Simulation summary

DFT-r2SCAN predicts that the (010) surface of La3Au4Al2 [C2/m] (ending in La3Au4Al2 over La3Au4Al2) has a scalar surface stress ½ Tr f (positive if tensile) of 1.2 N/m.
DFT-r2SCAN predicts that a (100) slab of umangite (Cu3Se2) (terminated by half a layer of Cu, with Cu and Se beneath) has a scalar surface stress ½ Tr f (positive if tensile) of -0.1 N/m.
r²SCAN+rVV10 predicts that a (100) slab of Ga1 P3 Sr3 [Cmce] (terminated by 2 Sr, with 2 P beneath) has a scalar surface stress ½ Tr f (positive if tensile) of 0.9 N/m.
DFT-r2SCAN predicts that a (111) slab of B2 Ni2 Sr1 [Cmcm] (B-terminated, with Ni beneath) has a scalar surface stress ½ Tr f (positive if tensile) of 0.6 N/m.
r²SCAN+rVV10 gives the (101) surface of PbSe2 [I4/mcm] (ending in half a plane of Pb over Se) a scalar surface stress ½ Tr f (positive if tensile) of 0.2 N/m.
r²SCAN+rVV10 predicts that a (10-14) slab of Ba2 Cl1 N1 [R-3m] (Ba-terminated, with NCl beneath) has a scalar surface stress ½ Tr f (positive if tensile) of 0.9 N/m.
DFT-r2SCAN predicts that a (110) slab of Ag2 Na1 [Fd-3m] (terminated by half a layer of Ag, with NaAg beneath) has a scalar surface stress ½ Tr f (positive if tensile) of 0.2 N/m.
DFT-r2SCAN predicts that a (311) slab of B2 Rh5 Sc2 Ti1 [P4/mbm] (terminated by half a layer of Rh, with ScRhB beneath) has a scalar surface stress ½ Tr f (positive if tensile) of 2.1 N/m.
DFT-r2SCAN predicts that a (010) slab of Ga2 La1 Ni1 [Cmmm] (Ga-terminated, with La beneath) has a scalar surface stress ½ Tr f (positive if tensile) of 1.0 N/m.
r²SCAN+rVV10 gives a (10-2) slab of Ba1 Bi2 [P21/m] (Bi-terminated, with BaBi beneath) a scalar surface stress ½ Tr f (positive if tensile) of 0.6 N/m.
DFT-r2SCAN predicts that a (11-20) slab of S1 Se1 Zn2 [P3m1] (S1 Se1 Zn2-terminated, with S1 Se1 Zn2 beneath) has a scalar surface stress ½ Tr f (positive if tensile) of 0.2 N/m.
DFT-r2SCAN gives a (010) slab of Co2 Sc3 Si4 [C2/m] (Co2 Sc3 Si4-terminated, with Co2 Sc3 Si4 beneath) a scalar surface stress ½ Tr f (positive if tensile) of 2.0 N/m.
DFT-r2SCAN predicts that a (102) slab of Ba1 Co1 La2 S5 [I4/mcm] (La-terminated, with S beneath) has a scalar surface stress ½ Tr f (positive if tensile) of 0.3 N/m.
DFT-r2SCAN predicts that a (101) slab of B19 VPt (V-terminated, with Pt beneath) has a scalar surface stress ½ Tr f (positive if tensile) of 0.3 N/m.
r²SCAN+rVV10 gives a (100) slab of simple cubic Bi (Bi-terminated, with Bi beneath) a scalar surface stress ½ Tr f (positive if tensile) of 0.0 N/m.
DFT-r2SCAN gives a (101) slab of Ge2 Rh2 Y1 [I4/mmm] (terminated by half a layer of Y, with Rh beneath) a scalar surface stress ½ Tr f (positive if tensile) of 0.1 N/m.
DFT-r2SCAN gives the (010) surface of K2HgCl4·H2O [Pbam] (ending in KCl2 over K) a scalar surface stress ½ Tr f (positive if tensile) of 0.1 N/m.
DFT-r2SCAN gives the (110) surface of Ta4CoP [P4/mcc] (ending in half a plane of CoP over Ta) a scalar surface stress ½ Tr f (positive if tensile) of 3.2 N/m.
r²SCAN+rVV10 predicts that the (110) surface of Ba2ZnBi2 [Ibam] (ending in Ba over Bi) has a scalar surface stress ½ Tr f (positive if tensile) of 0.2 N/m.
DFT-r2SCAN predicts that a (10-10) slab of Au2 La1 [P6/mmm] (Au-terminated, with La beneath) has a scalar surface stress ½ Tr f (positive if tensile) of 1.2 N/m.
DFT-r2SCAN predicts that a (11-20) slab of rhombohedral Mn5Al8 (terminated by 2 Al, with Mn2Al2 beneath) has a scalar surface stress ½ Tr f (positive if tensile) of 0.8 N/m.
DFT-r2SCAN gives the (10-11) surface of Hf2InN [P63/mmc] (ending in half a plane of N over In) a scalar surface stress ½ Tr f (positive if tensile) of 1.0 N/m.
DFT-r2SCAN predicts that the (001) surface of Ca2Au [Pnma] (ending in Ca over Au, Ca and Ca) has a scalar surface stress ½ Tr f (positive if tensile) of 0.3 N/m.
DFT-r2SCAN predicts that a (110) slab of Bi1 Rh1 S1 [P213] (S-terminated, with Rh beneath) has a scalar surface stress ½ Tr f (positive if tensile) of 0.8 N/m.